Relaxed structures from a DFT study of the etch step *Mg + *OH + HI(g) → *Mg-I + H2O(g) (HI turning OH into H2O) on hydroxylated MgO(111), with 13.1 bridging OH per nm²

They can include metastable forms, forms that only their symmetry keeps from distorting, and reference structures, such as a clean host or a free molecule. Many lattices were held, and may come from another functional. Learned potentials proposed many of the starting structures, and made any amorphous part.

A slab (25 H, 1 I, 36 Mg and 48 O atoms), relaxed in r2SCAN+rVV10 with the first 36 atoms held:
110
Lattice="10.2758 0 0 -5.1379 8.8991 0 0 0 25" pbc="T T F"
H 0.854 1.482 6
H 5.992 1.482 6
H 3.423 2.966 6
H 8.561 2.966 6
H 0.854 4.449 6
H 5.992 4.449 6
H -1.714 5.932 6
H 3.423 5.932 6
H 0.854 7.415 6
H 5.992 7.415 6
H -1.715 8.898 6
H 3.424 8.898 6
O 0.855 1.48 6.954
O 5.993 1.48 6.954
O 3.424 2.963 6.954
O 8.562 2.963 6.954
O 0.855 4.446 6.954
O 5.993 4.446 6.954
O -1.714 5.929 6.954
O 3.424 5.929 6.954
O 0.855 7.412 6.954
O 5.993 7.412 6.954
O -1.714 8.896 6.954
O 3.424 8.896 6.954
Mg 2.567 1.48 8.017
Mg 7.705 1.48 8.017
Mg -0.002 2.963 8.017
Mg 5.136 2.963 8.017
Mg 2.567 4.446 8.017
Mg 7.705 4.446 8.017
Mg -0.002 5.93 8.017
Mg 5.136 5.93 8.017
Mg -2.57 7.413 8.017
Mg 2.567 7.413 8.017
Mg -0.002 8.896 8.017
Mg 5.136 8.896 8.017
O 4.28 1.479 9.233
O 9.419 1.482 9.233
O 1.714 2.964 9.237
O 6.845 2.961 9.228
O -0.856 4.446 9.23
O 4.275 4.446 9.239
O 1.714 5.928 9.238
O 6.846 5.931 9.228
O -0.856 7.41 9.234
O 4.28 7.413 9.233
O -3.426 8.895 9.23
O 1.711 8.896 9.231
Mg 0.852 1.466 10.434
Mg 3.432 2.961 10.444
Mg 8.551 2.956 10.431
Mg 0.859 4.448 10.433
Mg 5.99 4.447 10.449
Mg -1.723 5.936 10.432
Mg 3.431 5.933 10.447
Mg 0.854 7.424 10.44
Mg -1.714 8.892 10.449
Mg 3.423 8.897 10.45
Mg 5.993 1.48 10.451
Mg 5.993 7.411 10.451
O 2.568 1.47 11.641
O 7.706 1.484 11.649
O 0.01 2.978 11.65
O 7.697 4.446 11.616
O -2.567 7.408 11.649
O 2.567 7.421 11.644
O 5.13 2.966 11.659
O 2.55 4.443 11.696
O 0.012 5.911 11.656
O 5.132 5.927 11.657
O -0.001 8.895 11.653
O 5.138 8.898 11.652
Mg 1.707 2.891 12.801
Mg -0.91 4.444 12.778
Mg 1.715 5.994 12.826
Mg 6.839 0.009 12.898
Mg 4.279 1.486 12.878
Mg 9.407 1.475 12.887
Mg 6.863 2.965 12.889
Mg 4.304 4.45 12.902
Mg -3.411 5.927 12.89
Mg -0.866 7.418 12.89
Mg 4.283 7.413 12.883
Mg -3.435 8.883 12.895
O 3.418 0.015 13.927
O 0.85 1.492 13.917
O 5.979 1.499 13.934
O -1.672 2.99 13.895
O 6.006 4.446 13.934
O -1.667 5.9 13.898
O 3.388 5.911 13.936
O 0.849 7.404 13.925
O 5.989 7.399 13.932
O 3.417 8.887 13.929
O 3.361 3.004 13.952
O 1.019 4.45 14.174
H 1.933 4.341 14.514
H -1.616 3.137 14.849
H 8.57 0.063 14.882
H 6.057 1.493 14.887
H 0.797 1.581 14.869
H 3.503 2.776 14.871
H 6.139 4.447 14.882
H -1.618 5.751 14.853
H 3.473 6.078 14.875
H 0.797 7.309 14.877
H -4.23 7.396 14.887
H -1.712 8.832 14.88
H 0.443 4.465 15.021
I -0.701 4.443 16.96

A slab (25 H, 1 I, 36 Mg and 48 O atoms), relaxed in r2SCAN+rVV10 with the first 36 atoms held:
110
Lattice="10.2758 0 0 -5.1379 8.8991 0 0 0 25" pbc="T T F"
H 0.854 1.482 6
H 5.992 1.482 6
H 3.423 2.966 6
H 8.561 2.966 6
H 0.854 4.449 6
H 5.992 4.449 6
H -1.714 5.932 6
H 3.423 5.932 6
H 0.854 7.415 6
H 5.992 7.415 6
H -1.715 8.898 6
H 3.424 8.898 6
O 0.855 1.48 6.954
O 5.993 1.48 6.954
O 3.424 2.963 6.954
O 8.562 2.963 6.954
O 0.855 4.446 6.954
O 5.993 4.446 6.954
O -1.714 5.929 6.954
O 3.424 5.929 6.954
O 0.855 7.412 6.954
O 5.993 7.412 6.954
O -1.714 8.896 6.954
O 3.424 8.896 6.954
Mg 2.567 1.48 8.017
Mg 7.705 1.48 8.017
Mg -0.002 2.963 8.017
Mg 5.136 2.963 8.017
Mg 2.567 4.446 8.017
Mg 7.705 4.446 8.017
Mg -0.002 5.93 8.017
Mg 5.136 5.93 8.017
Mg -2.57 7.413 8.017
Mg 2.567 7.413 8.017
Mg -0.002 8.896 8.017
Mg 5.136 8.896 8.017
O 6.852 0 9.24
O 4.278 1.48 9.234
O 9.417 1.479 9.239
O 1.709 2.964 9.236
O 6.849 2.959 9.235
O -0.857 4.445 9.231
O 4.277 4.447 9.232
O 1.714 5.932 9.233
O 6.849 5.926 9.233
O -0.857 7.415 9.23
O 4.279 7.413 9.234
O -3.426 8.896 9.23
Mg 0.872 1.476 10.433
Mg 5.984 1.475 10.447
Mg 8.557 2.963 10.431
Mg 0.865 4.452 10.438
Mg 5.983 4.451 10.439
Mg -1.715 5.938 10.435
Mg 5.995 7.41 10.445
Mg 3.419 8.886 10.441
Mg 3.422 2.966 10.455
Mg 3.422 5.929 10.455
Mg 0.854 7.414 10.453
Mg -1.713 8.895 10.452
O 5.127 2.967 11.641
O 7.713 4.422 11.65
O 0.003 5.932 11.628
O 5.134 5.929 11.649
O -2.57 7.411 11.643
O -5.132 8.886 11.64
O 5.139 0 11.657
O 2.563 1.481 11.656
O 7.72 1.491 11.691
O -0.017 2.963 11.658
O 2.559 4.449 11.663
O 2.568 7.421 11.668
Mg -0.788 1.447 12.778
Mg 6.785 2.987 12.828
Mg -0.84 4.481 12.795
Mg 4.273 1.478 12.888
Mg 1.721 2.971 12.902
Mg 4.281 4.463 12.905
Mg 1.701 5.921 12.903
Mg 6.843 5.937 12.874
Mg -0.867 7.4 12.89
Mg 4.275 7.42 12.878
Mg -3.413 8.891 12.896
Mg 1.691 8.885 12.905
O 0.838 1.488 13.914
O 6.006 1.501 13.931
O 3.431 2.97 13.934
O 0.8 4.424 13.925
O 6.004 4.45 13.925
O -1.716 5.882 13.884
O 3.414 5.959 13.941
O 0.848 7.405 13.938
O 5.975 7.425 13.932
O -1.708 8.891 13.935
O 8.555 0.104 13.963
O 8.46 2.841 14.163
H 8.219 1.941 14.485
H -1.743 5.78 14.847
H 0.792 1.515 14.869
H 5.892 1.57 14.879
H 3.441 2.986 14.891
H 0.663 4.468 14.874
H 6.186 4.46 14.871
H 3.457 5.88 14.893
H -4.196 7.294 14.875
H 0.766 7.344 14.889
H 3.559 8.728 14.87
H -1.725 8.842 14.89
H -1.814 3.401 15.02
I -2.063 4.448 16.988

A slab (25 H, 1 I, 36 Mg and 48 O atoms), relaxed in r2SCAN+rVV10 with the first 36 atoms held:
110
Lattice="10.2758 0 0 -5.1379 8.8991 0 0 0 25" pbc="T T F"
H 0.854 1.482 6
H 5.992 1.482 6
H 3.423 2.966 6
H 8.561 2.966 6
H 0.854 4.449 6
H 5.992 4.449 6
H -1.714 5.932 6
H 3.423 5.932 6
H 0.854 7.415 6
H 5.992 7.415 6
H -1.715 8.898 6
H 3.424 8.898 6
O 0.855 1.48 6.954
O 5.993 1.48 6.954
O 3.424 2.963 6.954
O 8.562 2.963 6.954
O 0.855 4.446 6.954
O 5.993 4.446 6.954
O -1.714 5.929 6.954
O 3.424 5.929 6.954
O 0.855 7.412 6.954
O 5.993 7.412 6.954
O -1.714 8.896 6.954
O 3.424 8.896 6.954
Mg 2.567 1.48 8.017
Mg 7.705 1.48 8.017
Mg -0.002 2.963 8.017
Mg 5.136 2.963 8.017
Mg 2.567 4.446 8.017
Mg 7.705 4.446 8.017
Mg -0.002 5.93 8.017
Mg 5.136 5.93 8.017
Mg -2.57 7.413 8.017
Mg 2.567 7.413 8.017
Mg -0.002 8.896 8.017
Mg 5.136 8.896 8.017
O 4.28 1.48 9.235
O 9.418 1.475 9.23
O 1.714 2.961 9.229
O 6.849 2.964 9.235
O -0.859 4.448 9.231
O 4.279 4.446 9.232
O 1.709 5.93 9.236
O 6.848 5.932 9.239
O -0.861 7.414 9.239
O 4.279 7.412 9.235
O -3.424 8.891 9.241
O 1.712 8.896 9.233
Mg 3.423 0.005 10.448
Mg 8.56 2.951 10.434
Mg 0.865 4.442 10.435
Mg 5.983 4.436 10.436
Mg -1.715 5.933 10.435
Mg 0.865 7.417 10.441
Mg 5.987 7.419 10.446
Mg 0.856 1.478 10.45
Mg 5.995 1.48 10.451
Mg 3.422 2.963 10.452
Mg 3.421 5.928 10.451
Mg 3.424 8.896 10.453
O 5.144 0.001 11.646
O 0.002 2.956 11.618
O 5.128 5.925 11.644
O 2.568 1.475 11.659
O 7.709 1.483 11.652
O 5.137 2.965 11.655
O 2.563 4.446 11.652
O -2.563 4.464 11.654
O -0.024 5.933 11.658
O -2.564 7.395 11.699
O 2.566 7.413 11.656
O -5.134 8.892 11.662
Mg -0.833 4.4 12.781
Mg 6.789 5.89 12.805
Mg -0.803 7.449 12.826
Mg 1.702 0.02 12.904
Mg 4.279 1.482 12.882
Mg 9.413 1.492 12.893
Mg 1.702 2.975 12.892
Mg 6.851 2.951 12.891
Mg 4.274 4.432 12.9
Mg 1.721 5.925 12.892
Mg 4.286 7.414 12.879
Mg 1.727 8.893 12.9
O 0.848 1.492 13.938
O 5.987 1.468 13.932
O -1.711 3.013 13.898
O 3.415 2.95 13.936
O 6.007 4.448 13.922
O 0.808 4.472 13.898
O 3.442 5.933 13.932
O 0.85 7.403 13.928
O -1.712 8.854 13.937
O 3.447 8.892 13.937
O -4.217 7.381 13.953
O -1.791 6.071 14.181
H -2.334 6.813 14.524
H 3.528 0.133 14.872
H 8.535 0.053 14.89
H 6.043 1.522 14.885
H 0.78 1.614 14.886
H 3.383 3.002 14.891
H -1.606 3.133 14.853
H 0.656 4.437 14.853
H 6.111 4.452 14.875
H 3.354 5.901 14.884
H 0.789 7.313 14.879
H 5.78 7.4 14.869
H -1.489 5.577 15.023
I -0.912 4.56 16.959

A slab (23 H, 1 I, 36 Mg and 47 O atoms), relaxed in r2SCAN+rVV10 with the first 36 atoms held:
107
Lattice="10.2758 0 0 -5.1379 8.8991 0 0 0 25" pbc="T T F"
H 0.854 1.482 6
H 5.992 1.482 6
H 3.423 2.966 6
H 8.561 2.966 6
H 0.854 4.449 6
H 5.992 4.449 6
H -1.714 5.932 6
H 3.423 5.932 6
H 0.854 7.415 6
H 5.992 7.415 6
H -1.714 8.898 6
H 3.424 8.898 6
O 0.855 1.48 6.954
O 5.993 1.48 6.954
O 3.424 2.963 6.954
O 8.562 2.963 6.954
O 0.855 4.446 6.954
O 5.993 4.446 6.954
O -1.714 5.929 6.954
O 3.424 5.929 6.954
O 0.855 7.412 6.954
O 5.993 7.412 6.954
O -1.714 8.896 6.954
O 3.424 8.896 6.954
Mg 2.567 1.48 8.016
Mg 7.705 1.48 8.016
Mg -0.002 2.963 8.016
Mg 5.136 2.963 8.016
Mg 2.567 4.446 8.016
Mg 7.705 4.446 8.016
Mg -0.002 5.93 8.016
Mg 5.136 5.93 8.016
Mg -2.57 7.413 8.016
Mg 2.567 7.413 8.016
Mg -0.002 8.896 8.016
Mg 5.136 8.896 8.016
O 4.284 1.487 9.238
O 9.415 1.47 9.224
O 1.713 2.96 9.221
O 6.845 2.959 9.239
O -0.869 4.446 9.245
O 4.278 4.446 9.24
O 1.713 5.932 9.22
O 6.845 5.933 9.239
O -0.86 7.423 9.224
O 4.284 7.406 9.238
O -3.424 8.896 9.23
O 1.714 8.896 9.23
Mg 0.858 1.47 10.431
Mg 5.998 1.469 10.423
Mg 3.394 2.952 10.418
Mg 5.983 4.446 10.424
Mg 3.394 5.94 10.418
Mg -4.278 7.423 10.423
Mg 0.858 7.421 10.431
Mg -1.704 8.894 10.441
Mg 3.434 8.897 10.441
Mg -1.674 2.989 10.483
Mg 0.796 4.446 10.502
Mg -1.674 5.902 10.483
O 7.718 1.459 11.638
O 0.034 2.879 11.612
O 2.538 4.446 11.621
O 0.034 6.012 11.612
O -2.558 7.433 11.638
O 5.15 0.022 11.657
O 2.582 1.476 11.655
O 5.134 2.99 11.694
O 7.579 4.446 11.672
O 5.134 5.901 11.694
O 2.582 7.416 11.655
O 5.15 8.869 11.658
Mg 6.925 2.896 12.732
Mg 4.154 4.446 12.749
Mg -3.351 5.995 12.732
Mg -0.835 1.523 12.848
Mg 1.66 2.964 12.834
Mg 1.659 5.927 12.834
Mg -0.835 7.369 12.847
Mg 1.705 0.007 12.886
Mg 4.273 1.471 12.865
Mg 4.273 7.42 12.865
Mg 1.705 8.884 12.886
O 8.568 0.022 13.93
O 0.85 1.491 13.949
O 5.999 1.562 13.919
O 3.465 2.995 13.915
O 3.465 5.896 13.915
O 5.999 7.329 13.919
O 0.849 7.4 13.949
O -1.707 8.868 13.93
O 8.418 2.9 14.081
O 1.001 4.445 14.056
O -1.858 5.991 14.08
Mg -0.839 4.446 14.598
H 8.156 2.358 14.83
H -2.118 6.532 14.831
H 3.474 0.04 14.883
H 5.955 1.508 14.874
H 0.83 1.559 14.904
H 3.408 2.972 14.87
H 1.511 4.446 14.872
H 3.406 5.92 14.87
H 0.825 7.331 14.904
H 5.956 7.382 14.874
H 3.471 8.849 14.884
I -0.483 4.463 17.285

A slab (23 H, 1 I, 36 Mg and 47 O atoms), relaxed in r2SCAN+rVV10 with the first 36 atoms held:
107
Lattice="10.2758 0 0 -5.1379 8.8991 0 0 0 25" pbc="T T F"
H 0.854 1.482 6
H 5.992 1.482 6
H 3.423 2.966 6
H 8.561 2.966 6
H 0.854 4.449 6
H 5.992 4.449 6
H -1.714 5.932 6
H 3.423 5.932 6
H 0.854 7.415 6
H 5.992 7.415 6
H -1.715 8.898 6
H 3.424 8.898 6
O 0.855 1.48 6.954
O 5.993 1.48 6.954
O 3.424 2.963 6.954
O 8.562 2.963 6.954
O 0.855 4.446 6.954
O 5.993 4.446 6.954
O -1.714 5.929 6.954
O 3.424 5.929 6.954
O 0.855 7.412 6.954
O 5.993 7.412 6.954
O -1.714 8.896 6.954
O 3.424 8.896 6.954
Mg 2.567 1.48 8.017
Mg 7.705 1.48 8.017
Mg -0.002 2.963 8.017
Mg 5.136 2.963 8.017
Mg 2.567 4.446 8.017
Mg 7.705 4.446 8.017
Mg -0.002 5.93 8.017
Mg 5.136 5.93 8.017
Mg -2.57 7.413 8.017
Mg 2.567 7.413 8.017
Mg -0.002 8.896 8.017
Mg 5.136 8.896 8.017
O 6.85 -0.001 9.228
O -0.854 1.487 9.237
O 4.281 1.477 9.228
O 1.711 2.963 9.236
O 6.846 2.963 9.228
O -0.858 4.446 9.236
O 4.272 4.446 9.237
O 1.71 5.929 9.236
O 6.845 5.929 9.228
O -0.854 7.405 9.237
O 4.281 7.415 9.228
O -3.426 8.893 9.228
Mg 8.564 0.002 10.448
Mg 0.856 1.466 10.436
Mg 3.434 2.954 10.436
Mg 8.548 2.958 10.436
Mg 0.854 4.446 10.437
Mg 5.986 4.446 10.449
Mg -1.728 5.934 10.436
Mg 3.434 5.938 10.436
Mg 0.856 7.426 10.436
Mg -1.712 8.89 10.449
Mg 5.992 1.479 10.45
Mg 5.992 7.413 10.45
O 0.003 0.004 11.648
O 2.575 1.465 11.626
O 7.708 1.488 11.649
O 5.126 2.962 11.649
O 7.688 4.446 11.626
O 5.126 5.929 11.649
O -2.568 7.403 11.649
O 2.575 7.426 11.626
O 0.003 8.887 11.649
O 0.016 2.995 11.679
O 2.529 4.446 11.68
O 0.016 5.896 11.679
Mg 1.751 2.888 12.798
Mg -0.945 4.446 12.798
Mg 1.751 6.003 12.798
Mg 6.846 0.003 12.893
Mg 4.284 1.476 12.893
Mg 9.414 1.477 12.889
Mg 6.841 2.959 12.892
Mg 4.281 4.445 12.89
Mg 6.841 5.933 12.892
Mg -0.861 7.415 12.889
Mg 4.284 7.414 12.892
Mg -3.43 8.888 12.894
O 0.859 1.501 13.902
O 5.99 1.479 13.928
O -1.701 2.979 13.901
O 3.398 2.968 13.903
O 5.992 4.446 13.921
O -1.701 5.912 13.901
O 3.398 5.923 13.902
O 0.859 7.39 13.902
O 5.99 7.411 13.927
O -1.716 8.896 13.921
O 3.421 8.894 13.92
H 0.88 1.691 14.841
H 3.228 3.046 14.843
H -1.542 3.092 14.84
H -1.541 5.799 14.84
H 3.227 5.844 14.842
H 0.879 7.199 14.841
H 5.995 1.475 14.883
H 5.996 4.445 14.876
H 5.993 7.413 14.883
H -1.708 8.893 14.877
H 3.43 8.893 14.876
I 0.844 4.445 15.721
